Simulation summary

Q: What does GGA-PBE give for the (100) CuAuZr₂Hf₂ surface in C2/m (16.9 Å thick film)?
A: The density of states within about 0.2 eV of the Fermi level is 1.099 states/eV per atom.

Task: estimate the GGA-PBE result for the (010) surface of ZrTiC2 in Pmmn (4.6 Å film) (remark: doubtful).
Answer: density of states within about 0.2 eV of the Fermi level 0.146 states/eV per atom